DFT results

Compound, Space group, Case, Theory, "Distance from the Ru atom to its nearest neighbour, B (charge +1) [Å]", "Distance from the Ru atom to its nearest neighbour, B (charge 0) [Å]", "Distance from the Ru atom to its nearest neighbour, B (charge -1) [Å]"
zinc-blende BP, "F-43m, #216", Ru at an interstitial site, HSE, 1.97, 2.09, 2.09